DFT results

| Crystal | Symmetry | System | Theory | Remark | Result |
|---|---|---|---|---|---|
| ring-closed C(CHC)CHCHCHCH adsorbed on the aluminum-terminated (101̄1) face of Ni₂Al₃ | - | - | rev-vdW-DF2 | - | shortest C–Al bond length between adsorbate and surface 2.00 Å; maximum C–C bond distance in the adsorbate 1.50 Å |
| Al₇BN₈ | Cm | Al-site Co (Co_Al), an ordered alloy, on the 4b site with 4 N neighbours at a mean 1.90 Å | r2SCAN with HSE06 band edges | less sure for a partly filled d or f shell; the host's gap may be too narrow; this method missed its lab check | (+2/0) transition level above the valence band 1.14 eV; (+2/0) transition level below the conduction band 3.95 eV; (0/−1) acceptor level above the valence band 2.35 eV; (0/−1) acceptor level below the conduction band 2.74 eV; (−1/−2) double acceptor level above the valence band 4.54 eV; (−1/−2) double acceptor level below the conduction band 0.55 eV |
| amorphous mixed oxide of indium, gallium and zinc in the atomic proportions 1:4:1 | - | O atom (bonded to 1 In and 2 Ga; 2.35 Å from the defect) at interstitial H (charge -1; as a hydroxyl; nearest metals In at 2.4 Å, Ga at 2.5 Å, Ga at 2.7 Å, In at 2.8 Å and In at 2.8 Å) | HSE06 on r2SCAN geometries | such values missed their lab check; a learned potential made the glass; metals trap two of the electrons, and in HSE06 such forms are almost never as stable as charge +1; includes a lasting rearrangement of the glass | ¹⁷O QCC (C_Q) 5.05 MHz |
| product complex of the gas-phase ligand exchange Ni(Me-amd)2 + AlH3 → NiH(Me-amd) + AlH2(Me-amd) | - | singlet; Me-amd: N,N'-dimethylacetamidinate | ωB97X-D3(BJ) | spin-contaminated | entropy minus the summed entropies of the isolated reactants, all at 1 bar and 298 K -185.0 J/(mol K); N···Al separation in the additional bonding contact between the reactants 1.94 Å; order of the additional nitrogen-aluminum bond between the two reacting species from Mayer analysis 0.64; Hirshfeld charge of the first reactant fragment 0.16 e |
| hexagonal GaN | - | F–Mn complex (Fᵢ–Mn_Ga), charge +2, spin 1/2, about Cs symmetry, nucleus: Ga with 4 N at 1.93 to 2.04 Å, 3.24 Å from the atom with the most spin, mean of 2 alike | r2SCAN on HSE06 geometries | may be spin-contaminated | nuclear quadrupole coupling constant (NQCC) of gallium-69 26.3 MHz; site spin magnetisation (Voronoi-cell integration) 0.005 electrons |
| bare amorphous Al2O3 | - | surface Al atom (bonded to 3 O, and to C of the adsorbate; 0.2 Å below the adsorbate-free surface's top heavy atom) beside reacted GaMe3 (split into C2H6Ga (on O) and CH3 (on Al)), coverage 0.90 per nm² | PBEsol ΔSCF on r2SCAN+rVV10 geometries | its lab check passed, but had no case like this; one small patch, and a learned potential made the glass; other products may be lower | EB(Al 2p3/2) − EB(substrate Al 2p3/2) -0.90 eV |
| As on Ga's site near the interface of Al2O3 on As-terminated In0.5Ga0.5As(001) | - | 5.4 Å into the In0.5Ga0.5As from interface 2, the lower As-terminated (001) face of In0.5Ga0.5As against Al2O3, at a site bonded to 4 As | hybrid DFT (HSE06) | one site in one model | net magnetic moment (spin only) in charge state 0 0.00 Bohr magnetons; d_min of the As atom (bond to As, q = 0) 2.548 Å; intrinsic atomic orbital (IAO) partial charge of As in charge state 0 0.20 e |
| α-cristobalite SiO₂(101) with 4.9 Q3 silanols per nm² | - | etch step (*O)3Si(OH) + HF(g) + NH3(g) → (*O)3SiF + H2O(g) + NH3(g) (HF replacing OH, with NH3 as the proton's relay), 1.63 nm² cell | rev-vdW-DF2//r2SCAN+rVV10 | not checked against measurements | ΔE_rxn (separated reactants → separated products) -0.30 eV; reaction energy with products still adsorbed, relative to the separated reactants -1.29 eV; total desorption energy of both volatile products 0.99 eV |